formula; space group; system; method; remark; result
HfRhSn; P-62m; r2SCAN structure; PBEsol + Boltzmann transport with a constant relaxation time; "the same calculation in r2SCAN missed its lab check on Hall coefficients for a constant mean free path; so anisotropic that a polycrystal's value can lie far from the mean; numerically unsure, as it hardly conducts in one direction"; "ordinary weak-field Hall coefficient at 295 K (negative if electron-like) (field along a) 5.53 ×10⁻¹⁰ m³/C; ordinary weak-field Hall coefficient at 295 K (negative if electron-like) (field along c) -32.6 ×10⁻¹⁰ m³/C; ordinary weak-field Hall coefficient at 295 K (negative if electron-like) (averaged over directions) -7.17 ×10⁻¹⁰ m³/C"
first TS of the aqueous SiH(GeH3)(SiH3)-GeH3 + HF reaction (Si-Ge bond breaking, cluster model of SiGe); -; "3 further explicit waters, etchant at 1 mol/L, associative path; at this point: Si-F forms and 2 H transfers"; B3LYP-D4/C-PCM; -; "Si-Ge distance (bond to the leaving group) 2.539 Å; magnitude of the imaginary frequency 386 cm-1; Si-F distance (forming bond) 1.926 Å; angle between the forming bond and the bond to the leaving group 176 degrees"
Al-terminated Al3Ti(110) surface with one Al atom at 1.1 Å depth replaced by Pt; -; -; RPBE on rescaled rev-vdW-DF2 geometries; the same calculation in rev-vdW-DF2 missed its lab check on pure metals; "substitution energy (Pt taken from solid Pt, Al returned to solid Al) -0.80 eV; segregation energy (from the like site 4.0 Å deep, negative if this site is favored) -0.67 eV"
low-density a-InGaZnO4 (ρ = 5.24 g/cm³); -; "Ga atom (neighbours O at 1.82, 1.83, 1.88 and 1.89 Å; nearest metal Zn at 3.16 Å; 4.67 Å from the defect) at an O vacancy (charge +1; the missing O was bonded to 1 Ga and 2 Zn; nearest metals Ga at 1.8 Å, Zn at 2.0 Å, Zn at 2.2 Å, Zn at 3.0 Å and Ga at 3.6 Å)"; DFT-r2SCAN; "a learned potential made the glass; this form is never the stable one in HSE06"; "net s spin on the atom (in its PAW sphere) 0.004 electrons; net p spin on the atom (in its PAW sphere) 0.005 electrons; net d spin on the atom (in its PAW sphere) 0.001 electrons"